{"compound": "tetragonal ordered Rb0.5K0.5NbO3", "space_group": "P4/mmm, no. 123", "system": "uniaxial [001] strain of +1.6%", "method": "PBEsol", "cell volume per atom [A^3/atom]": 13.0}